DFT results

Task: estimate the MACE-MPA-0 (machine-learned potential) result for orthorhombic MgCa5Ge2O2 (Imm2).
Answer: formation energy -1.54 eV/atom

Q: What does HSE06 hybrid DFT give for hexagonal AuNaTe (P63mc) (remark: doubtful)?
A: The formation energy is -0.60 eV/atom.

Q: What does RPA@r2SCAN give for tetragonal Ni2PdPtSi2 (P4mm)?
A: The formation energy is -0.59 eV/atom.

Task: estimate the HSE06 hybrid DFT result for Ni2InSn (Cmcm) (remark: doubtful: it includes the strain energy of another functional's geometry).
Answer: formation energy -0.17 eV/atom

Task: estimate the HSE06 hybrid DFT result for tetragonal Ga3AuSc4 (P4/mmm).
Answer: formation energy -0.69 eV/atom

Q: What does PET-OMat-S (machine-learned potential) give for MgCdSe2 (R3m)?
A: The formation energy is -0.94 eV/atom.

Task: estimate the HSE06 hybrid DFT result for monoclinic SnLi4SiS6 (Cm).
Answer: formation energy -1.09 eV/atom

Q: What does r2SCAN+rVV10 give for rhombohedral Ni3Cd2Si (R-3m)?
A: The formation energy is -0.22 eV/atom.

Q: What does LAK give for monoclinic Sn3Si5 (Cm)?
A: The formation energy is 0.17 eV/atom.

Q: What does DFT (PBEsol) give for tetragonal InB3P2Sb2 (P-4m2)?
A: The formation energy is 0.22 eV/atom.

Q: What does AM05 give for monoclinic Bi2Ba2S5 (C2/m)?
A: The formation energy is -1.17 eV/atom.

Q: What does vdW-DF-cx give for orthorhombic Sn2Mn2SrBaSb2 (Amm2) (remark: doubtful: it includes the strain energy of another functional's geometry)?
A: The formation energy is -0.32 eV/atom.

Task: estimate the AM05 result for tetragonal AlMoC (P4/nmm) (remark: doubtful: it includes the strain energy of another functional's geometry).
Answer: formation energy 0.10 eV/atom

Q: What does r2SCAN meta-GGA give for cubic InLa3S (Pm-3m)?
A: The formation energy is -1.12 eV/atom.

Q: What does DFT-LDA give for cubic PtNi4Hf (F-43m) (remark: doubtful: it includes the strain energy of another functional's geometry)?
A: The formation energy is -0.54 eV/atom.

Task: estimate the PET-OMat-S (machine-learned potential) result for orthorhombic Al2In2NSb3 (Pmm2).
Answer: formation energy 0.01 eV/atom